Simulation summary

formula  space group  case  method  minimum Br-Al distance [Å]  minimum Br-Ti distance [Å]  minimum Br-N distance [Å]  distance from Br to the nearest ideal N lattice site (vacant) [Å]
TiAlN2  I41/amd  Br trapped at a vacancy of N, Br next to 3 Al and 3 Ti and 10 N  r2SCAN  2.28  2.35  2.82  0.02